Simulation summary

cubic Cu (copper) (No. 225), foreign Co atom on the (111) crystal face, Co substituting for a mid-terrace surface Cu atom on unreconstructed vicinal (332), close-packed B-type steps (triangular microfacet), terrace width 11.7 Å, one Co per 7.6 Å of step; DFT (PBEsol) (remark: converged only to about 0.04 eV); change in work function (Φ − Φ_clean): 0.06 eV